Calculated properties

RPBE//r²SCAN+rVV10 run on clean Mo(110), reaction ZnEt2 → C4H9Zn* + H* (by C-H scission; ZnEt2 = diethylzinc), A = 1.12 nm² per cell (remark: r2SCAN+rVV10 missed its lab check on barriers) finished: activation barrier (from the adsorbed state) = 0.18 eV, transition-state energy (relative to the separated reactants) = -0.19 eV
DFT-HSE06 run on alpha-Al2O3 in R-3c, N on O's site next to a vacancy of Al, charge -1, spin 1/2, about C1 symmetry, nucleus: N with 1 O at 1.42 Å and 2 Al at 2.00 to 2.01 Å, part of the defect and with the most spin finished: isotropic ¹⁴N hyperfine coupling a = 45.2 MHz, axial ¹⁴N hyperfine coupling b (A∥ = a + 2b) = 43.7 MHz, quadrupole coupling eQVzz/h of ¹⁴N = -7.43 MHz, field-gradient asymmetry η = 0.64, net spin on the atom (in its Voronoi cell) = 0.836 electrons, net s spin on the atom (in its PAW sphere) = 0.027 electrons
rev-vdW-DF2 run on reaction CH3C(CH2)C(CH3)CH2O* → dmbd* + O* on Ru(10-15), dmbd: 2,3-dimethylbutadiene finished: C-O distance in the transition state (breaking bond) = 1.85 Å, magnitude of the transition state's imaginary frequency (rigid slab) = 438 cm-1, net Bader charge on the adsorbate in the transition state = -0.82 e, zero-point correction to the forward barrier = -0.05 eV
ωB97M-V//ωB97X-D3(BJ) run on the gas-phase dissociative ionization e⁻ + Cu(acac)(CO) → Cu(acac) + CO⁺ + 2 e⁻, acac: acetylacetonato (remark: not checked against measurements) finished: thermochemical threshold energy at 0 K = 15.61 eV
r²SCAN+rVV10 run on amorphous InGaZnO4 with an areal OH density of 6.9 groups/nm², reaction O-H* + O-Zr(C5H5)(NMe2)2* → (O)2Zr(C5H5)(NMe2)* + HNMe2 (later ligand exchange; following O-H* + ZrCp(NMe2)3 → O-Zr(C5H5)(NMe2)2* + HNMe2; the grafted Zr is bonded to two O of the surface), A = 1.16 nm² per surface cell (remark: one patch of a glass that a learned potential made) finished: Bader charge of the reacting O atom at the transition state = -1.31 e, Bader charge of the reacting Ga atom at the transition state = 1.86 e, Bader charge of the reacting H atom at the transition state = 0.57 e, Bader charge of the reacting Zr atom at the transition state = 2.43 e, Bader charge of the reacting N atom at the transition state = -1.22 e
rev-vdW-DF2 run on gaseous Ti2(C6H18N4Si)2(NMe2)4 (C6H18N4Si has SMILES CN(C)[Si]([N-2])(N(C)C)N(C)C), from the crystal with space group P-1, 1 formula unit per primitive cell finished: dipole moment = 0.00 D, lowest harmonic wavenumber = 17 cm-1, mean Ti-N bond length = 1.925 Å, mean bridged Ti-Ti distance = 2.820 Å
PBEsol + Boltzmann transport with a constant mean free path run on Y2Cu2In in P4/mbm, r2SCAN structure (remark: not checked against measurements) finished: transverse orbital magnetoresistance Δρ/ρ (averaged over three axes, with field times mean free path at 100 T nm) = 3.2 %, transverse orbital magnetoresistance Δρ/ρ (averaged over three axes, with field times mean free path at 1000 T nm) = 47 %, longitudinal orbital magnetoresistance Δρ/ρ (averaged over three axes, with field times mean free path at 100 T nm) = 1.2 %, longitudinal orbital magnetoresistance Δρ/ρ (averaged over three axes, with field times mean free path at 1000 T nm) = 17 %
r²SCAN+rVV10 run on amorphous-phase SiO2, reaction Si-O + H2 → Si-H + H-O of one molecule with one Si-O bond, single reaction site picked for a low TS: breaking bond 1.62 Å, first shell of attacked Si 4 O, first shell of leaving O 2 Si, angle at leaving atom 132° (remark: a learned potential made the glass) finished: zero-point correction to the energy of the molecule beside the bond before it reacts (relative to the free gas and the empty glass) = 0.06 eV, zero-point correction to the transition-state energy (relative to the free gas and the empty glass) = 0.11 eV, zero-point correction to the reaction energy (from the free gas and the empty glass) = 0.25 eV
r²SCAN ΔSCF on r²SCAN+rVV10 geometries run on pristine RuAl(110), surface Ru atom (bonded to H, 6 Al and 4 Ru; 0.1 Å above the adsorbate-free surface's top heavy atom) beside reacted SiH(NMe2)3 (split into C6H18N3Si (on Ru) and H (on Ru)), adsorbed at an areal density of 1.00/nm² (remark: its lab check passed, but had no case like this; other products may be lower) finished: core-level Ru 3d5/2 binding-energy shift (relative to the substrate's own line) = -0.09 eV, initial-state part of the Ru 3d5/2 shift (relative to the substrate's own line) = 0.03 eV, final-state (screening) part of the Ru 3d5/2 shift (relative to the substrate's own line) = -0.12 eV
RPBE-D3//r²SCAN+rVV10 run on AlMe3 adsorbed on Si0.5Ge0.5(100)-(2×1), with one H on each dimer atom, coverage 0.82 per nm², reacted: split into AlC2H6 (on Ge) and CH3 (on Si), 1 Al-C bond opened (remark: not checked against measurements; one random arrangement of the alloy; counts from the monomer, though the vapour can be largely dimers; other products may be lower) finished: reactive adsorption energy from the gas (negative if exothermic) = -0.86 eV
transition-state theory on HSE06-D3(BJ)//r²SCAN+rVV10 run on otherwise H-terminated Si(110), reaction SiH2Cl* + H* → SiH2* + HCl(g) (elimination from an adsorbed fragment; the group's Cl leaves with the other site's H, and its Si atom bonds to that site) at two bonded surface atoms (Si-SiH2Cl and Si-H), A = 1.25 nm² per surface cell (remark: not checked against measurements; a lower path may exist) finished: log10 of the rate constant of crossing the barrier in s⁻¹ (400 °C) = -7.7, log10 of the rate constant of crossing the barrier in s⁻¹ (600 °C) = -2.8, log10 of the rate constant of crossing the barrier in s⁻¹ (800 °C) = 0.2, log10 of the rate constant of crossing the barrier in s⁻¹ (1000 °C) = 2.3
transition-state theory with Eckart tunneling on PW6B95-D3(BJ)//ωB97X-D3(BJ) (ωB97X-V for some structures) run on gas-phase reaction MoOCl4 + Si(OH)(CH3)(OSiH3)2 → Mo(OSi(CH3)(OSiH3)2)(OH)Cl4, second reactant: a molecular model of a silanol beside a methyl; surface modeled: a low-k organosilicate (remark: not checked against measurements) finished: log10 of the rate constant in cm³ molecule⁻¹ s⁻¹ (100 °C, high-pressure limit) = -27.6, log10 of the rate constant in cm³ molecule⁻¹ s⁻¹ (200 °C, high-pressure limit) = -25.4, log10 of the rate constant in cm³ molecule⁻¹ s⁻¹ (300 °C, high-pressure limit) = -23.9, log10 of the rate constant in cm³ molecule⁻¹ s⁻¹ (400 °C, high-pressure limit) = -22.8
rev-vdW-DF2 run on bond-breaking step that turns adsorbed CH3C(CH)CH2 into adsorbed CH3C(CH)CH plus hydrogen adatom on Al/Ir-terminated IrAl(110) (remark: this method missed its lab check) finished: activation barrier from the adsorbed reactant = 0.43 eV
DFT-r2SCAN run on amorphous oxide with a metal composition of In:Ga:Zn = 3:1:2, O atom (bonded to 1 Ga and 2 Zn at 1.79 to 2.05 Å), melt-quench model no. 4, without defects (remark: such values missed their lab check; a learned potential made the glass) finished: quadrupole coupling C_Q of ¹⁷O = -2.22 MHz, field-gradient asymmetry η = 0.85
r²SCAN on r²SCAN+rVV10 geometries run on (2×2)-O_fcc/Ir(111) at θ_O = 0.25, F atom (in a molecule with no bond to the surface; bonded to Cl; F-Cl 1.69 Å) of intact adsorbed ClF3, adsorbed at an areal density of 0.98/nm² (remark: partly dissociated, with a bond stretched by over 18%; at best metastable, as a reacted form is lower; a charge-transfer final state, so the main line may lie higher) finished: Bader charge of F (with the core hole, counting its charge) = 0.04 e, adsorbate's gain of Bader electrons with the core hole (which overstates the charge transfer) = 0.97
CCSD(T)//ωB97X-D3(BJ) run on ion-pair production in the gas phase (e + TaO2F → TaOF⁺ + O⁻ + e) (remark: not checked against measurements) finished: thermochemical threshold energy at 0 K = 13.54 eV